Calculated properties

FeSe, sheet
functional: PBEsol
remark: doubtful: the cells may be in different spin or electronic states, so their differences needn't come from the stated change
work function: 4.40 eV

iron(II) sulfide, atomically thin sheet
functional: PBEsol
work function: 4.87 eV

Hf$_3$TaS$_3$Se$_5$, atomically thin sheet
functional: revPBE
work function: 4.93 eV

TiSeS, atomically thin sheet
functional: PBEsol
remark: doubtful
work function: 5.61 eV

SnTe2, sheet
functional: PBEsol
work function: 5.05 eV

Hf$_2$TiSe$_3$Te$_3$, atomically thin sheet, biaxial strain ε$_∥$ = +0.5%
functional: PBEsol
work function: 4.96 eV

ZrTe5, sheet, +0.8% biaxial strain in its plane
functional: TPSS
work function: 4.45 eV

zirconium ditelluride, atomically thin sheet
functional: LDA
work function: 5.11 eV

WTaS2Te2, sheet
functional: PBE
remark: doubtful
work function: 4.70 eV

WReTe$_4$ (tungsten rhenium telluride), atomically thin sheet
functional: r2SCAN
work function: 4.48 eV

Ti$_2$S$_2$SeTe, atomically thin sheet
functional: PBEsol
remark: doubtful
work function: 4.98 eV

NiSnO$_2$Cl$_2$, atomically thin sheet, uniaxial strain of +0.75% parallel to the shortest primitive vector
functional: LDA
remark: doubtful
work function: 4.72 eV

hafnium ditelluride, atomically thin sheet
functional: PBEsol
work function: 4.75 eV

Sn$_4$Se$_3$STe$_4$, atomically thin sheet, biaxial strain ε$_∥$ = +2%
functional: PBE
remark: doubtful
work function: 5.62 eV

WHfS$_3$Se, atomically thin sheet
functional: LDA
remark: doubtful
work function: 6.21 eV

WSeO$_6$, atomically thin sheet
functional: HSEsol
remark: doubtful: this k-mesh is coarse for a metal
work function: 10.02 eV

TiPtSe$_4$ (titanium platinum selenide), atomically thin sheet
functional: PBEsol
remark: doubtful
work function: 4.91 eV

VPBr, atomically thin sheet, biaxial strain ε$_∥$ = +1%
functional: HSE06
remark: doubtful: this k-mesh is coarse for a metal
work function: 4.39 eV

HfSeTe, atomically thin sheet
functional: PBEsol
work function: 4.84 eV

rhenium ditelluride, atomically thin sheet
functional: PBE
work function: 3.87 eV

TaNbS$_2$Se$_2$, atomically thin sheet, uniaxial strain of +2% parallel to the shortest primitive vector
functional: PBEsol
work function: 5.02 eV

Pd2SeTe, sheet
functional: HSE06
remark: doubtful: this k-mesh is coarse for a metal
work function: 4.89 eV

ZrPtSe$_3$Te, atomically thin sheet
functional: PBE
work function: 4.40 eV

SbVSe$_4$, atomically thin sheet, uniaxial strain of +1.6% in the sheet plane, transverse to the shortest primitive vector
functional: HSEsol
remark: doubtful: this k-mesh is coarse for a metal
work function: 5.77 eV

vanadium disulfide, atomically thin sheet, +3% in-plane uniaxial strain perpendicular to the shortest lattice vector, other dimensions fixed
functional: LDA
work function: 5.68 eV

tungsten disulfide, atomically thin sheet
functional: rev-vdW-DF2
work function: 5.84 eV

cupric oxide, atomically thin sheet, in the unit cell of SnO
functional: PBE
work function: 5.70 eV

Mo2V2Se3Te5, sheet
functional: PBE+D3(BJ)
remark: doubtful
work function: 4.68 eV

TaSnS$_4$ (tantalum tin sulfide), atomically thin sheet
functional: PBEsol
work function: 6.00 eV

NbSnSe2Te2, sheet, +1.2% biaxial strain in its plane
functional: LDA
remark: doubtful
work function: 5.29 eV

HfZrNbSe$_6$ (hafnium zirconium niobium selenide), atomically thin sheet
functional: PBE
work function: 5.13 eV

Nb$_2$SeTe$_3$, atomically thin sheet, uniaxial strain of +1.6% parallel to the shortest primitive vector
functional: r2SCAN
work function: 5.29 eV